Simulation summary

formula; system; theory; remark; change of volume [Å³ per solute atom]
hexagonal pentatitanium trisilicide; dilute Zn solute; r2SCAN meta-GGA; it replaces Si; 2.2